RPBE gives substitutional Cu on the Al sublattice at the Σ5 (310)/[001] STGB in θ-CuAl₂ (one antisite per 0.91 nm² of boundary area) (remark: not checked against measurements) a lowest segregation energy, referenced to a substitutional site in bulk CuAl₂ (negative values favour segregation) of -0.52 eV.